Crystal  Space group  System  Functional  Remark  Result
rhombohedral YOF  R-3m  interstitial Zn  HSE06  a further charge may be stable; a lower state may be missing; this method missed its lab check  upper limit of the stable charge-state range 2 e; lowest stable defect charge state 0.00 e
tetragonal TiAl3  I4/mmm  titanium-site copper  RPBE on r²SCAN geometries  not checked against measurements  solution energy of Cu relative to bulk Cu and bulk Ti 1.86 eV
gas-phase dissociation AlMe3(NCMe) → AlMe3 + MeCN  -  NCMe: acetonitrile  CCSD(T)//ωB97X-D3(BJ)  not checked against measurements  dissociation energy at 0 K 0.73 eV
Mo (110), bare  -  reaction SiH3(NiPr2) → SiH3* + NiPr2* (SiH3(NiPr2) = (diisopropylamino)silane) at a full inhibitor layer of butanethiol (bound by BuSH → C4H9S* + ½ H2; 5.9 per nm²), 1.54 nm² of surface per supercell  r²SCAN+rVV10  not checked against measurements; a structure isn't fully relaxed; from a constrained structure, not a true saddle; the inhibitors move aside, over an unknown barrier  TS energy relative to separated reactants 5.57 eV; ETS − EIS, with the adsorbed state as initial state (IS) 5.99 eV; inhibitor-induced shift in transition-state energy (inhibited minus uninhibited surface, each at its best site) 8.31 eV
dissociation of NbFCl2 into NbCl2 and F in the gas phase  -  -  PBE0-D3(BJ)//ωB97X-D3(BJ)  not checked against measurements  dissociation energy at 0 K 5.73 eV
a-InGaZnO (In:Ga:Zn = 5:1:6)  -  In atom (neighbours O at 2.09, 2.12, 2.12, 2.15 and 2.24 Å; nearest metal Zn at 2.95 Å; 2.34 Å from the defect) at an O vacancy (charge +2; the missing O was bonded to 2 In and 2 Zn; nearest metals Zn at 1.9 Å, In at 2.2 Å, In at 2.3 Å, Zn at 2.6 Å and Ga at 3.2 Å)  r²SCAN ΔSCF  not checked against measurements; a learned potential made the glass; without the cell's charged background, about 0.2 eV higher per unit of positive charge  In 3d core-level binding energy shift relative to the In average in the defect-free film 0.09 eV
hydroxylated m-ZrO2(001) (7.5 bridging OH nm⁻²)  -  reaction O-H* + Zr(NMe2)4 → O-Zr(NMe2)3* + HNMe2 (first ligand exchange), slab model with a 1.07 nm² lateral cell  r²SCAN+rVV10  crowded by its periodic images  ZPE contribution to the adsorption energy of the precursor state before reaction 0.07 eV
a-InGaZnO4 (cooling rate 270 K/ps)  -  In atom (neighbours O at 2.06, 2.09, 2.09, 2.18 and 2.51 Å; nearest metal Zn at 3.03 Å; 3.67 Å from the defect) at an O vacancy (charge +1; the missing O was bonded to 1 In and 2 Ga; nearest metals Ga at 1.5 Å, Ga at 1.7 Å, In at 2.4 Å, In at 3.4 Å and In at 3.7 Å)  LAK on r²SCAN geometries  not checked against measurements; a learned potential made the glass; the isotropic part lacks core polarization; this form is never the stable one in HSE06  isotropic hyperfine constant A_iso of ¹¹⁵In 36.1 MHz; ¹¹⁵In A-tensor principal value (smallest by absolute value) 35.4 MHz; intermediate-magnitude principal value of the ¹¹⁵In hyperfine tensor 35.9 MHz; principal value of A(¹¹⁵In) with the largest magnitude 37.0 MHz
a-SiO2 (4.1 OH/nm²)  -  MoCl5 adsorbed on a full inhibitor layer of pivalic acid (bound by tBuCOOH + OH* → C5H9O2* + H2O; 2.8 per nm²), less one molecule per cell,, 1.45 nm² of surface per supercell  transition-state theory on rev-vdW-DF2//r²SCAN+rVV10  not checked against measurements; one patch of a glass that a learned potential made; the slab has a lower form; with estimated vibrations  molecular desorption activation energy from the local Arrhenius slope at 400 °C 0.86 eV; decadic logarithm of the molecular desorption rate constant in s⁻¹ at 250 °C 9.2; decadic logarithm of the molecular desorption rate constant in s⁻¹ at 400 °C 11.1; decadic logarithm of the molecular desorption rate constant in s⁻¹ at 550 °C 12.2
amorphous In-Ga-Zn oxide (In:Ga:Zn = 2:2:1)  -  O atom (bonded to 2 In and 1 Ga; 1.67 Å from the defect) at interstitial H (charge -1; as a hydroxyl; nearest metals Ga at 2.3 Å, In at 2.6 Å, In at 2.7 Å, Ga at 2.7 Å and In at 2.9 Å)  HSE06 on r²SCAN geometries  such values missed their lab check; a learned potential made the glass; the structure isn't a minimum in HSE06; metals trap two of the electrons, and in HSE06 such forms are almost never as stable as charge +1  ¹⁷O quadrupolar coupling constant C_Q 5.26 MHz
amorphous-phase Ga2O3  -  O atom (bonded to 3 Ga at 1.87 to 1.97 Å), defect-free quenched configuration #3  HSE06 on r²SCAN geometries  such values missed their lab check; a learned potential made the glass  ¹⁷O quadrupolar coupling constant C_Q 5.97 MHz
the reaction CHCO* → CHC* + O* on Cu(111)  -  -  optB88-vdW//rev-vdW-DF2  not checked against measurements  reaction energy with each species adsorbed separately 1.01 eV
one Nb atom on suspended graphene with a tetravacancy of one C and its three nearest neighbours, mono-H-terminated at all 6 rim atoms  -  -  r²SCAN+rVV10  not checked against measurements; leaving the opening costs more  permeation barrier across the sheet, referenced to the landing site 0.24 eV
a C dangling bond (backed by three Si) near the interface of SiO2 on 4H-SiC(11-20)  -  0.9 Å into the 4H-SiC from interface 1  HSE06  one site in one model; one charge is only metastable; this method failed its lab check  vertical transition level for charge +1 to 0 above the VBM of 4H-SiC 0.31 eV; relaxation energy after the vertical transition from charge +1 to 0 0.45 eV; ΔQ = (Σ mi ΔR_i²)^½ between charge states +1 and 0 1.1 amu^½ Å
cubic LiMgPdSb  F-43m  structure optimized with r2SCAN  PBEsol + Boltzmann transport with a constant mean free path  not checked against measurements; the lattice has imaginary phonons at 295 K in one or more functionals  transverse orbital magnetoresistance Δρ/ρ at Bλ = 100 T nm (averaged over three axes) 2.8 %; transverse orbital magnetoresistance Δρ/ρ at Bλ = 1000 T nm (averaged over three axes) 91 %; longitudinal Lorentz-force magnetoresistance Δρ/ρ0 (three-axis mean, B × mean free path = 100 T nm) 2.2 %; longitudinal Lorentz-force magnetoresistance Δρ/ρ0 (three-axis mean, B × mean free path = 1000 T nm) 30 %
sliding α-In2Se3 vdW bilayer (outer cation planes fourfold coordinated, initial stacking AbBcA BaCcB, final stacking AbBcA CbAaC)  -  anion positions in capital letters, lowest atomic plane first  optB86b-vdW  not checked against measurements; a layer's own planes slip at some shifts, so it may keep its form only by symmetry; sensitive to the choice of valence shells  interlayer binding energy 20.17 meV/Å²; maximum interlayer shear stress 367 MPa
gaseous MgCp(SiH3)  -  -  PBE0-D3(BJ)  -  distance from the central Mg to the ligand C atom 2.316 Å; distance from the central Mg to the ligand Si atom 2.556 Å; intrinsic atomic orbital (IAO) charge of the central Mg atom 1.44 e; net Bader charge on the Mg center 1.55 e
unimolecular decomposition W(C6H6)(CO)2⁻ → C6H6 + W(CO)2⁻ in vacuum  -  -  ωB97M-V//ωB97X-D3(BJ)  not checked against measurements; spin-contaminated  D(0 K) 3.34 eV
antipolar orthorhombic (Pbca) Hf0.5Zr0.5O2 with Y on 12.5% of the cation sites, Ti on 6.25% of the cation sites and compensating vacancies on 3.12% of the O sites  -  stress-free, one quasi-random Hf13Zr13Y4Ti2O62 cell  PBEsol  not checked against measurements  energy above the polar orthorhombic phase (Pca2_1) -5.9 meV per formula unit
first intermediate in the aqueous cleavage of the Si-Si bond of Si(SiH3)(OH)2-SiH3 (a cluster model of silicon) by OH⁻ with N(CH3)4⁺  -  3 further explicit waters, etchant at 1 mol/L, its parts already together, associative path; at this point: adduct  B3LYP-D4/C-PCM  -  Si–Si distance to the leaving group 2.366 Å
Si(100)-(2×1), with one H on each dimer atom  -  reaction Si-H* + SiCl4 → Si-SiCl3* + HCl, 1.18 nm² cell  r²SCAN+rVV10  this method missed its lab check on barriers; other bonds change too  ETS − EIS, with the adsorbed state as initial state (IS) 2.02 eV; TS energy relative to separated reactants 1.72 eV; max ΔE‡ from a minimum on the path 2.07 eV
hydrogen-free silicon oxycarbide glass with 9 atomic percent carbon (simulated as Si42C10O64)  -  reaction Si-O + H2O → Si-OH + H-O of one molecule with one Si-O bond, single typical site: bond length 1.63 Å, Si under attack with 4 O neighbors, departing O with 2 Si neighbors and a bond angle of 134°  r²SCAN on r²SCAN+rVV10 geometries  barely checked against measurements; the glass is a bond-switching model; probably about 0.2 eV too low, to judge by coupled cluster on molecules; the attacked bond doesn't fully break  energy of the transition state with respect to the separated reactants (free molecule and glass) 1.47 eV; activation energy relative to the molecule's lowest-energy state next to the bond 1.42 eV
Ru(0001) with 8.9 F/nm² on the terrace  -  etch step *RuO + *F → RuOF(g) (the Ru is an adatom, and takes F from the terrace), periodic surface cell, 1.01 nm² in area  rev-vdW-DF2//r²SCAN+rVV10  not checked against measurements; a structure isn't fully relaxed; its electronic state is in doubt  activation energy referenced to the starting configuration of the path 0.03 eV; transition-state energy relative to the adsorbed products 1.17 eV
gaseous SnH2Br  -  name: bromodihydridotin  binary-encounter-Bethe (BEB) theory on Hartree-Fock orbitals with an ωB97M-V threshold  not checked against measurements  total electron ionization cross section at 70 eV 8.96 Å²; total electron ionization cross section at 100 eV 8.20 Å²; total electron ionization cross section at 200 eV 5.95 Å²; total electron ionization cross section at 500 eV 3.26 Å²; total electron ionization cross section at 1000 eV 1.92 Å²
CH2* ⟶ CH* + H* at the Si-terminated (011) facet of PtSi (lattice constants b < a < c)  -  -  harmonic transition-state theory on rev-vdW-DF2  this method missed its lab check on barriers; the surface itself rearranges  log10 of the reverse rate constant in s⁻¹ at 300 °C, per site at unit coverages 1.9
isolated system of one neutral potassium atom and one neutral lanthanum atom  -  lowest state identified, negative values mean the lanthanum end is negative  scalar-relativistic r²SCAN  -  dipole moment at a separation of 2 Å -1.94 D; dipole moment at a separation of 2.2 Å -2.35 D; dipole moment at a separation of 2.4 Å -2.96 D; dipole moment at a separation of 2.6 Å -3.57 D; dipole moment at a separation of 2.8 Å -4.08 D; dipole moment at a separation of 3 Å -4.47 D
monoclinic HfO2  P21/c  interstitial Mo, charge +3, spin 1/2, about C1 symmetry, nucleus: O with 1 Mo at 2.03 Å and 3 Hf at 2.14 to 2.22 Å, 2.03 Å from the atom with the most spin  r²SCAN on HSE06 geometries  -  e²qQ/h for ¹⁷O -2.32 MHz; integrated spin magnetization in the atom's Voronoi volume 0.037 electrons
atomic H adsorbed on GaN(0001), with three F for every four top Ga atoms  -  coverage of 0.95 nm⁻²  RPBE-D3//r²SCAN+rVV10  not checked against measurements; distant slab atoms move, so it may depend on the cell's size; the slab has an unscreened polarization field; a bond of the surface opens  E_ads (negative for stable adsorption) -1.71 eV; binding energy relative to ½ H2 (negative = more stable than ½ H2) 0.58 eV
gas-phase reaction InMe2(acac) → InMe(acac) + Me  -  acac: acetylacetonato  a collision-limit estimate on r²SCAN-D4//PBE0-D3(BJ)  not checked against measurements  upper-bound log10 k(p→∞) at 200 °C, with k in s⁻¹ -9.1; upper-bound log10 k(p→∞) at 300 °C, with k in s⁻¹ -4.2; upper-bound log10 k(p→∞) at 400 °C, with k in s⁻¹ -0.9
the gas-phase dissociative ionization e⁻ + Pt(CO)2(PH3) → Pt(CO)(PH3) + CO⁺ + 2 e⁻  -  -  PBE0-D3(BJ)//ωB97X-D3(BJ)  not checked against measurements  thermochemical reaction threshold ΔE(0 K) 15.17 eV
S_Al substitution at the CSL Σ9 (221)[1-10] symmetric tilt boundary in NiAl (CsCl structure)  -  on an Al site at a distance of 2.2 Å from the grain boundary plane, 1 solute atom per 0.74 nm² of boundary  r²SCAN  not checked against measurements  segregation energy E_seg (zero: solute substituting in bulk NiAl, negative: bound) -1.24 eV
H interstitial near the Al2O3/4H-SiC(0001) interface  -  4.9 Å into the amorphous Al2O3 from interface 1, the Si face, (0001), of 4H-SiC against Al2O3, bonded to 1 O at charge +1, bonded to 2 Al at charge -1  TASK  one site in one model; shallow levels aren't counted; its depth differs with its charge  favored charge state with the Fermi energy at the 4H-SiC VBM 1 e; stable charge state for EF at the 4H-SiC conduction band minimum -1 e